First-principles data

Within GGA-PBE, ordered Sn0.4Si0.6 (Cm) (remark: doubtful: it includes the strain energy of another functional's geometry) is found to have an enthalpy of formation of 0.1 eV/atom.
Within GGA-PBEsol, Ba2PSbS6 (Fm-3m) (remark: doubtful: it includes the strain energy of another functional's geometry) is found to have an enthalpy of formation of -0.9 eV/atom.